A Si atom (bonded to 2 O at 1.66 to 1.73 Å and 1 C at 1.99 Å; 2.7 Å from the defect's centre; 1.4 Å into the amorphous SiO2 from the interface) at interstitial C (charge -1; spin moment 1 μB; 0.9 Å into the 4H-SiC from the interface) in a stack of 4H-SiC(1-100)/SiO2 interface structure was studied in HSE06 ΔSCF (remark: atoms' shifts narrowly missed their lab check; one small model of the interface; the mean of any spin-split line; includes a wider rearrangement of the stack; atoms move off their sites; the frozen core made Si's shifts 12% too large in test molecules; includes this model's interface dipole), where its core-level Si 2p binding-energy shift (relative to the mean line inside the 4H-SiC without the defect) equals -1.47 eV.
A Si atom (bonded to 3 Si at 2.36 to 2.50 Å; 2.1 Å from the defect's centre; 8.2 Å into the Si from the other interface) at a Si vacancy (charge 0; 9.3 Å into the Si from the interface) in a stack of Si3N4/Si(001) stack was studied in HSE06 ΔSCF (remark: atoms' shifts narrowly missed their lab check; one small model of the interface; the frozen core made Si's shifts 12% too large in test molecules), where its core-level Si 2p binding-energy shift (relative to the mean line inside the Si without the defect) equals 0.08 eV.
Within HSE06 ΔSCF, a Si atom (bonded to 4 O at 1.60 to 1.62 Å; bonded to the added O; 0.3 Å into the Si from the interface) at interstitial O (charge 0; 0.1 Å into the Si from the interface) in a stack of (001)Si/SiO2 structure at 1.5% equibiaxial compressive strain (remark: atoms' shifts narrowly missed their lab check; one small model of the interface; the frozen core made Si's shifts 12% too large in test molecules) is found to have a core-level Si 2p binding-energy shift (relative to the mean line inside the Si without the defect) of 3.16 eV.
A Si atom (bonded to 1 P at 2.33 Å, 2 Si at 2.37 to 2.39 Å and 1 Ge at 2.41 Å; bonded to the added P; 4.5 Å into the Si0.75Ge0.25 from the Si0.75Ge0.25/SiO2 interface at the channel's upper face) at P on Si's site with added H (charge 0; 1.9 Å into the Si0.75Ge0.25 from the Si0.75Ge0.25/SiO2 interface at the channel's upper face) in a stack of HfO2/SiO2 on s-Si0.75Ge0.25(001) (pseudomorphic to Si) was studied in r²SCAN ΔSCF on HSE06 geometries (remark: atoms' shifts narrowly missed their lab check; one small model of the interface; the alloy is an ordered stand-in; the frozen core made Si's shifts 12% too large in test molecules), where its core-level Si 2p binding-energy shift (relative to the mean line inside the Si0.75Ge0.25 without the defect) equals 0.67 eV.
A Si atom (bonded to 1 H at 1.62 Å, 2 Si at 2.33 to 2.34 Å and 2 Ge at 2.37 to 2.58 Å; bonded to the added H; 8.9 Å into the Si0.5Ge0.5 from the interface) at interstitial H (charge -1; 7.9 Å into the Si0.5Ge0.5 from the interface) in a stack of SiO2 on (001)-oriented Si0.5Ge0.5 strained to match the silicon lattice was studied in r²SCAN ΔSCF on HSE06 geometries (remark: atoms' shifts narrowly missed their lab check; one small model of the interface; the alloy is an ordered stand-in; the frozen core made Si's shifts 12% too large in test molecules), where its core-level Si 2p binding-energy shift (relative to the mean line inside the Si0.5Ge0.5 without the defect) equals -0.45 eV.
Within HSE06 ΔSCF, a Si atom (bonded to 3 O at 1.59 to 1.84 Å and 1 N at 1.67 Å; 2.8 Å from the defect's centre; 2.2 Å into the amorphous Si4O5N2 from the interface) at an O vacancy (charge +1; spin moment 1 μB; 4.7 Å into the amorphous Si4O5N2 from the interface) in a stack of Si4O5N2/Si(001) stack (remark: atoms' shifts narrowly missed their lab check; one small model of the interface; the mean of any spin-split line; atoms move off their sites; a bond of the stack has broken; the frozen core made Si's shifts 12% too large in test molecules; includes this model's interface dipole) is found to have a core-level Si 2p binding-energy shift (relative to the mean line inside the Si without the defect) of 4.53 eV.
Within HSE06 ΔSCF, a Si atom (bonded to 3 O at 1.59 to 1.60 Å and 1 F at 1.61 Å; bonded to the added F; 3.4 Å into the amorphous SiO2 from the interface) at an O vacancy with added 2 F (charge 0; 1.8 Å into the amorphous SiO2 from the interface) in a stack of SiO2 on InGaZnO4 (both amorphous, model 2) (remark: atoms' shifts narrowly missed their lab check; one small model of the interface; the frozen core made Si's shifts 12% too large in test molecules) is found to have a core-level Si 2p binding-energy shift (relative to the same atom without the defect) of 1.12 eV.
Within HSE06 ΔSCF on r²SCAN geometries, the silicon–scandium complex (Si_Al–Sc_Al) in w-AlN (charge +1, atom: Si with 4 N at 1.75 to 1.78 Å, part of the defect) (remark: such values missed their lab check; the frozen core may make Si's shifts 10 to 20% too large) is found to have a core-level Si 2p binding-energy shift (relative to Si on Al's site at charge +1) of -0.12 eV.